Calculated properties

| formula | space group | system | functional | remark | result |
|---|---|---|---|---|---|
| gas-phase dissociative ionization e⁻ + GeCl2(py) → GeCl2⁺ + pyridine + 2 e⁻ | - | py: pyridine | PBE0-D3(BJ)//ωB97X-D3(BJ) | not checked against measurements | thermodynamic threshold energy at 0 K 11.04 eV |
| Σ7 (321)[-111] symmetric tilt grain boundary in L12 Al3Sc | - | - | r²SCAN | - | radius of the largest interstitial hole, to the nearest nucleus 2.30 Å |
| In2O3 (amorphous) | - | In atom (bonded to 4 O; 3.83 Å from the defect) at interstitial H (charge -1; as H on metal; nearest metals In at 1.8 Å, In at 2.0 Å, In at 2.5 Å, In at 3.3 Å and In at 3.7 Å) | r²SCAN | such values missed their lab check, which had only other elements; a learned potential made the glass; usually not the lowest form at this charge | ¹¹⁵In nuclear quadrupole coupling constant (C_Q) -275 MHz; electric field gradient asymmetry parameter 0.83 |
| a 4-layer stack of MoSe2 in AbA BcB CbC BcB stacking | - | sites lettered from the bottom, anions in capitals | r²SCAN+rVV10 | not checked against measurements | proportion of the conduction-band-edge state localised in layer 1 from the bottom 15 %; proportion of the conduction-band-edge state localised in layer 2 from the bottom 34 %; proportion of the conduction-band-edge state localised in layer 3 from the bottom 37 %; proportion of the conduction-band-edge state localised in layer 4 from the bottom 14 % |
| IGZO | #10 | defect pair of Si incorporated on the Ga sublattice and N incorporated on the O sublattice (Si_Ga–N_O), Ga and Zn ordered in rows, charge +1, spin 1/2, on the O site with 2 Ga and 2 Zn at a mean 2.03 Å, about C1 symmetry, nucleus: Zn with 4 O at 1.94 to 1.98 Å, 2.59 Å from the atom with the most spin | DD-PBE0 on HSE06 geometries | the isotropic part lacks core polarization | isotropic hyperfine coupling constant of ⁶⁷Zn -14.1 MHz; axial component (A∥ − A_iso)/2 of the ⁶⁷Zn hyperfine tensor 1.54 MHz |
| silver | #225 | substitutional Ar atom (Ar_Ag) | r²SCAN + defect scattering theory | - | dilute-limit defect resistivity per at.% 5.33 μΩ cm per at.% |
| Σ5 (001) twist grain boundary in fcc Cu | - | - | r²SCAN | - | smallest distance between two Cu atoms 2.35 Å |
| surface reaction NH3_ads → NH2_ads + H_ads on Mo(110) with 2.7 × 10¹⁴ cm⁻² of preadsorbed N(CH3)2 | - | A = 1.12 nm² | harmonic transition-state theory on r²SCAN+rVV10//rev-vdW-DF2 | the same calculation in rev-vdW-DF2 missed its lab check on clean surfaces' barriers; any barrier to entering the layer is left out | log10 of the reactive uptake coefficient at 300 °C, excluding site blocking by the layer -0.1 |
| hydroxylated α-cristobalite SiO2(101) (single silanols, 4.9 OH/nm²) | - | O atom (in ClH3MoO3; bonded to H and Mo; accepting an H bond from O; one of 2 alike) of the adsorbed product of the step O-MoCl2(OH)2* + H2O → O-MoCl(OH)3* + HCl (earlier: MoCl5 binds at O-H and loses Cl as HCl, then H2O replaces the grafted group's Cl with OH, releasing HCl (twice)), coverage = 0.61/nm2 | r²SCAN ΔSCF on r²SCAN+rVV10 geometries | its lab check passed, but had no case like this; the product may have lower forms | O 1s BE (vs. E_vac of the adsorbate-free surface, one-point calibration to experiment) 537.36 eV; O 1s chemical shift referenced to the substrate's own O 1s line -0.61 eV; O 1s BE shift from the substrate line (initial-state part only) -0.09 eV; relaxation contribution to the O 1s chemical shift with respect to the substrate peak -0.52 eV |
| alpha-Si3N4 | P31c | Hf on Si's site, on the 6c site with 4 N neighbours at a mean 1.74 Å | HSE06 | - | ZPL energy for hole capture by the -1 charge state 5.23 eV; Franck–Condon shift for hole capture at charge -1 1.04 eV; mean phonon energy Eph for capture of a hole by the -1 charge state 83 meV; Huang–Rhys factor S (lower bound, hole capture, q = -1) 12.5; classical NMP hole-capture barrier (initial charge state -1) 4.24 eV; free-to-bound emission peak (radiative hole capture, initial q = -1) 4.19 eV |
| 4-layer stack of WSi2N4 in AbBcBbA BcCaCcB CaAbAaC AbBcBbA stacking | - | site order: bottom to top, uppercase = anion | optB86b-vdW | not checked against measurements | atom-averaged electrostatic potential of layer 2 minus that of layer 1 (counting from the bottom) 142.2 mV; atom-averaged electrostatic potential of layer 3 minus that of layer 2 (counting from the bottom) 141.4 mV; atom-averaged electrostatic potential of layer 4 minus that of layer 3 (counting from the bottom) 137.7 mV |
| gaseous SiI(NMe2)⁻ | - | doublet, anion of: (dimethylamido)iodosilicon | ωB97X-D3(BJ) | - | zero-point energy EZP 2.256 eV |
| amorphous In-Zn mixed oxide with a molar In-to-Zn ratio of 1:3 | - | Zn atom (bonded to 4 O; 3.73 Å from the defect) at interstitial H (charge -1; as a hydroxyl; nearest metals Zn at 2.2 Å, Zn at 2.3 Å, In at 2.5 Å, In at 2.6 Å and In at 2.6 Å) | r²SCAN | such values missed their lab check; a learned potential made the glass; it may ionize in a larger cell; metals trap two of the electrons, and in HSE06 such forms are almost never as stable as charge +1; includes a lasting rearrangement of the glass | C_Q(⁶⁷Zn) 20.4 MHz; electric field gradient asymmetry parameter 0.78 |
| cubic diamond (carbon) | - | substitutional S atom (S_C), charge +2, defect conc. 1E20 cm-3, w/o free-carrier scattering | PBEsol (partly with r²SCAN force constants) + T-matrix and Boltzmann transport | the same calculation in r2SCAN missed its lab check on dopants that give free carriers; from a small supercell, whose images affect the defect strongly | average rate of phonon scattering by defects at 4 THz from bond-stiffness changes alone 0.030 ns⁻¹; average rate of phonon scattering by defects at 6 THz from bond-stiffness changes alone 0.17 ns⁻¹; average rate of phonon scattering by defects at 8 THz from bond-stiffness changes alone 0.58 ns⁻¹; average rate of phonon scattering by defects at 12 THz from bond-stiffness changes alone 3.5 ns⁻¹; average rate of phonon scattering by defects at 16 THz from bond-stiffness changes alone 23 ns⁻¹; average rate of phonon scattering by defects at 24 THz from bond-stiffness changes alone 35 ns⁻¹ |
| isolated neutral Be–Cd atom pair | - | lowest-energy electronic solution found, classical scattering integral over the repulsive part of the pair potential, energy as ECM | scalar-relativistic MP2 | not checked against measurements; less sure, as one determinant describes the pair poorly | transport cross section at 100 eV 2.36 Å²; transport cross section at 300 eV 1.30 Å²; transport cross section at 1000 eV 0.566 Å²; transport cross section at 3000 eV 0.237 Å² |
| gaseous As(tBu) | - | name: (tert-butyl)arsenic | ωB97X-D3(BJ) | - | charge on the As atom from Hirshfeld population analysis (HPA) 0.05 e; Hirshfeld charge on the tert-butyl group -0.05 e; Hirshfeld ρs(As) 1.81; Hirshfeld spin population on the tert-butyl ligand 0.19 |
| isolated neutral He–Sc atom pair | - | lowest electronic state found, relative to the separated-atom limit | scalar-relativistic ωB97M-V | not checked against measurements | pair potential V(r) at r = 0.6 Å 79.26 eV; pair potential V(r) at r = 0.7 Å 51.06 eV; pair potential V(r) at r = 0.8 Å 34.39 eV; pair potential V(r) at r = 0.9 Å 23.46 eV; pair potential V(r) at r = 1 Å 15.91 eV; pair potential V(r) at r = 1.1 Å 10.68 eV |
| fcc Cu(111) / Os2Al3-type Os2Al3(110) junction | - | bottom-to-top order, 12:2 surface-cell match, maximum strain 2.3%, 12° twist between close-packed rows of successive crystals | r²SCAN | an idealized interface | interlayer spacing between the lower Cu and the upper Os2Al3 2.22 Å; shortest Cu–Al bond across the interface of lower Cu and upper Os2Al3 2.42 Å; shortest Cu–Os bond across the interface of lower Cu and upper Os2Al3 2.45 Å |
| monoclinic ZrO2 | P21/c | vacancy of O next to a vacancy of O, charge -1, spin 1/2, on the O site with 4 Zr at a mean 2.21 Å and the O site with 4 Zr at a mean 2.21 Å, about Ci symmetry, nucleus: Zr with 6 O at 2.05 to 2.29 Å, 3.36 Å from the atom with the most spin, mean of 2 alike | PBEsol on HSE06 geometries | hardly checked against measurements for such a metal; the orbital term is left out, and may be large; the isotropic part lacks core polarization | ⁹¹Zr dipolar hyperfine term T (A∥ = a_iso + 2T) -3.60 MHz |
| antipolar orthorhombic (Pbca) ZrO2 with Ca on 3.12% of the cation sites and compensating vacancies on 1.56% of the O sites | - | stress-free, one quasi-random Zr31CaO63 cell | r²SCAN+rVV10 | - | average Bader charge of Ca 1.58 e; average Bader charge of Zr 2.69 e; average Bader charge of O -1.35 e |
| an isolated pair of neutral He and Bi atoms | - | lowest electronic state found, relative to the separate atoms | scalar-relativistic PBE0 | not checked against measurements; lacks spin-orbit coupling, which matters here | pair potential V(r) at r = 0.6 Å 176.2 eV; pair potential V(r) at r = 0.7 Å 109.5 eV; pair potential V(r) at r = 0.8 Å 69.93 eV; pair potential V(r) at r = 0.9 Å 45.18 eV; pair potential V(r) at r = 1 Å 29.46 eV; pair potential V(r) at r = 1.1 Å 19.44 eV |
| polar orthorhombic ZrO2 whose cation sites are 12.5% Y and 6.25% Ti, with 3.12% of the O sites vacant to compensate | - | 0 GPa, Zr26Y4Ti2O62 quasirandom supercell, single configuration | r²SCAN | not checked against measurements; the polar phase is strongly distorted | direction-averaged optical permittivity 4.94 |
| first transition state for Ga–N bond cleavage in GaCl2(H2O)-NH2 (GaN cluster model) by HF in water | - | 3 further explicit waters, etchant at 1 mol/L, a path on which the metal first binds the new group; at this point: Ga-F forms and H transfer | ωB97M-V/SMD//B3LYP-D4 | - | Ga-N WBO (bond to leaving group) 0.47; IAO atomic charge at the Ga centre 1.05 e; IAO atomic charge on the departing N atom -0.78 e; Ga-F Wiberg bond order (forming bond) 0.23 |
| diamond cubic silicon | #227 | defect pair of N at an interstitial site and a substitutional Sb atom (N_i–Sb_Si), charge +1, Cs symmetry, local vibrational mode: the highest of 2 | PBEsol at r²SCAN's lattice | - | harmonic wavenumber for a supercell of 64 lattice sites with single-k-point sampling 906 cm-1 |